Task: estimate the WC+SOC result for BiTe [Fm-3m, cubic].
Answer: calculated electronic band gap 0.00 eV

Q: What does optB88-vdW give for PbSnS2 [Amm2, orthorhombic]?
A: The calculated electronic band gap is 0.56 eV.
As measured, PbSnS2 (Pnma) has an optical gap of 1.05 eV.

Task: estimate the MACE-MPA-0 (machine-learned potential) result for SnPtS4 [P-4m2, tetragonal] (ε_[001] = +1%, uniaxial).
Answer: atomic volume 22.5 A^3/atom

Q: What does r²SCAN give for La4CuO7 [C2/m, monoclinic] (ε_[100] = +1.6%, uniaxial)?
A: The first-shell O bond distance (max.) is 2.547 Å and the average lateral strain is -0.608 %.

Task: estimate the vdW-DF2 result for VSb3Te8 [R-3m, rhombohedral].
Answer: DOS near E_F (about ±0.4 eV) 0.842 states/eV per atom, spin polarisation near the Fermi level 9.26 % and largest local spin magnetic moment μ_spin 1.413 μ_B

Task: estimate the r²SCAN result for SrPd5 [F-43m, cubic].
Answer: DOS near E_F (about ±0.2 eV) 0.690 states/eV per atom

Task: estimate the r²SCAN result for Ni3AlSi2 [P4/mmm] (at 2.5 GPa).
Answer: atomic volume 11.0 A^3/atom

Task: estimate the PBEsol result for Pd2GaPb3 [Fmm2, orthorhombic] (remark: without LO-TO splitting).
Answer: top zone-centre optical mode 171 cm⁻¹

Q: What does r²SCAN give for ScHf2Ru9 [R-3m, rhombohedral]?
A: The DOS near E_F (about ±0.4 eV) is 1.124 states/eV per atom.

Q: What does PBEsol give for Ba4In [I4/m, tetragonal]?
A: The lowest optical-branch frequency at the BZ center (negative for an imaginary mode) is 49.36 cm⁻¹.

Q: What does PBE+U give for SrCuV2F11 [I4/m]?
A: The atomic volume is 11.6 A^3/atom.

Q: What does HSE06 give for GaAl4N5 [I4/m] (-3% uniaxial strain along [100])?
A: The atomic volume is 8.3 A^3/atom.

Q: What does PBEsol give for TaNb2Co8Al [R3m] (+0.5% uniaxial strain along [0001])?
A: The atomic volume is 12.0 A^3/atom.

Q: What does PET-OMat-S (machine-learned potential) give for Co3PtCu3 [Imm2, orthorhombic]?
A: The atomic volume is 12.1 A^3/atom.

Task: estimate the MACE-MPA-0 (machine-learned potential) result for Ca2ScAg4Ge3 [P-4m2, tetragonal] (remark: without LO-TO splitting).
Answer: top zone-centre optical mode 195 cm⁻¹

Task: estimate the GW (G0W0 from PBE) result for TiSiC2 [P63mc, hexagonal].
Answer: calculated smallest direct gap 1.694 eV